Calculated properties

When the formation of RuH2(SiH2Cl)Cl(PF3)3 from RuH2(PF3)3 and SiH2Cl2 by gas-phase oxidative addition is calculated with r²SCAN-D4//ωB97X-D3(BJ) (remark: the same calculation in ωB97M-V missed its lab check on activation energies), the activation enthalpy at 298 K relative to the separated reactants on the singlet surface is -32.3 kJ mol⁻¹.
When the vapor-phase ligand metathesis of SiCl2(CH3)2 with Al(CH3)3 giving SiCl(CH3)3 and Al(CH3)2Cl is calculated with CCSD(T)//ωB97X-D3(BJ) (remark: not checked against measurements), the activation enthalpy at 298 K relative to the separated reactants on the singlet surface is 91.4 kJ mol⁻¹.
When the gas-phase ligand exchange Ir(hfac)(CO)2 + SiH2Cl2 → IrCl(CO)2 + SiH2ClOC(CF3)(CHC(CF3)(O)) (hfac: hexafluoroacetylacetonate) is calculated with PBE0-D3(BJ)//ωB97X-D3(BJ) (remark: not checked against measurements; the saddle lies below the separated products), the activation enthalpy at 298 K relative to the separated reactants on the singlet surface is 95.0 kJ mol⁻¹.
When the gas-phase ligand exchange Sb(N(CH3)2)3 + Zn(C2H5)2 → Sb(N(CH3)2)2(C2H5) + Zn(N(CH3)2)(C2H5) is calculated with ωB97M-V//ωB97X-D3(BJ) (remark: not checked against measurements), the activation enthalpy at 298 K relative to the separated reactants on the singlet surface is 40.9 kJ mol⁻¹.
We ran PW6B95-D3(BJ)//ωB97X-D3(BJ) on W(CH3)6 + HCOOH → W(HCOO)(CH3)5 + CH4 (gas-phase protonolysis) (remark: the same calculation in ωB97M-V missed its lab check on activation energies) and found that its activation enthalpy at 298 K relative to the separated reactants on the singlet surface is 13.0 kJ mol⁻¹.
When PtF6 + HCOOH → Pt(HCOO)F5 + HF (gas-phase protonolysis) is calculated with ωB97M-V//ωB97X-D3(BJ) (remark: this method missed its lab check on activation energies; strong spin-orbit coupling is left out), the enthalpy of activation at 298 K (triplet pathway, from separated reactants) is -20.2 kJ mol⁻¹.
We ran ωB97M-V//ωB97X-D3(BJ) on the gas-phase abstraction Co(acac)2 + NH2 → Co(CH3C(O)CHC(CH2)O)(acac) + NH3 (acac: acetylacetonate) (remark: this method missed its lab check on activation energies) and found that its activation enthalpy at 298 K (from separated reactants, quintet path) is 27.1 kJ/mol.
When MoO2BrF + HF → MoO2F2 + HBr (gas-phase protonolysis) is calculated with CCSD(T)//ωB97X-D3(BJ) (remark: the same calculation in ωB97M-V missed its lab check on activation energies; its basis overbinds saddles with such heavy atoms, so the barrier is probably too low), the activation enthalpy at 298 K relative to the separated reactants on the singlet surface is 45.7 kJ mol⁻¹.